Simulation summary

Q: What does r2SCAN meta-GGA give for Y2Ni3MnGe4 (P-4m2) (-0.8% biaxial strain in the (001) plane)?
A: The mean atomic volume is 16.2 Å³ per atom.

Task: estimate the PET-OMat-S (machine-learned potential) result for Ru₂RhNi₂Ga₅ (R3̄m) (-1% axial strain in the [0001] direction).
Answer: mean atomic volume 13.3 Å³ per atom